r²SCAN+U with independent particles and r²SCAN+U's gap, where absorption reaches 1 per μm run on Ti2O3 (space group Immm) (remark: 0.52 eV above the gap) finished: absorption onset (α = 1 μm⁻¹) = 1.24 eV
r²SCAN with independent particles and HSE06's gap, where absorption reaches 1 per μm run on monoclinic Al2GaSb3 (space group Cc) finished: absorption onset (α = 1 μm⁻¹) = 1.87 eV
r²SCAN with independent particles and HSE06's gap, where absorption reaches 1 per μm run on monoclinic Zn8Si18O47B2 (space group C2), gap: HSE06, wavelength: 355, thickness: 500 (remark: by direct transitions alone, 0.10 eV above the indirect gap) finished: absorption onset (α = 1 μm⁻¹) = 5.89 eV
r²SCAN with independent particles and HSE06's gap, where absorption reaches 1 per μm run on monoclinic Nb2ZnTl4O8 (space group C2/m) (remark: 0.33 eV above the gap) finished: absorption onset (α = 1 μm⁻¹) = 3.52 eV
r²SCAN+U with independent particles and r²SCAN+U's gap, where absorption reaches 1 per μm run on SnWO4 (space group P2/c) (remark: by direct transitions alone, 0.06 eV above the indirect gap) finished: absorption onset (α = 1 μm⁻¹) = 2.59 eV
r²SCAN with independent particles and r²SCANh's gap, where absorption reaches 1 per μm run on orthorhombic Ti2AgLaO6 (space group Cmmm), gap: own, wavelength: 589, thickness: 500 finished: absorption onset (α = 1 μm⁻¹) = 3.18 eV
r²SCAN+rVV10 with independent particles and HSE06's gap, where absorption reaches 1 per μm run on trigonal Zn3Si4H4Br6 (space group P-3m1) (remark: by direct transitions alone, 1.13 eV above the indirect gap) finished: absorption onset (α = 1 μm⁻¹) = 3.24 eV
r²SCAN with independent particles and HSE06's gap, where absorption reaches 1 per μm run on rhombohedral ZrBa2SbO6 (space group R3) (remark: by direct transitions alone, 0.11 eV above the indirect gap) finished: absorption onset (α = 1 μm⁻¹) = 3.29 eV
r²SCAN+rVV10 with independent particles and HSE06's gap, where absorption reaches 1 per μm run on monoclinic Mg3P8Te3 (space group P2_1/m) finished: absorption onset (α = 1 μm⁻¹) = 1.47 eV
r²SCAN with independent particles and G0W0's gap, where absorption reaches 1 per μm run on orthorhombic Ta2O3Br3 (space group Amm2), gap: G0W0, wavelength: 421, thickness: 500 (remark: by direct transitions alone, 0.31 eV above the indirect gap) finished: absorption onset (α = 1 μm⁻¹) = 2.85 eV
r²SCAN+rVV10 with independent particles and HSE06's gap, where absorption reaches 1 per μm run on rhombohedral VLiS2 (space group R-3m) (remark: by direct transitions alone, 0.07 eV above the indirect gap) finished: absorption onset (α = 1 μm⁻¹) = 1.60 eV
r²SCAN with independent particles and HSE06's gap, where absorption reaches 1 per μm run on KUS3 (space group I4/mcm) (remark: by direct transitions alone, 0.06 eV above the indirect gap) finished: absorption onset (α = 1 μm⁻¹) = 1.69 eV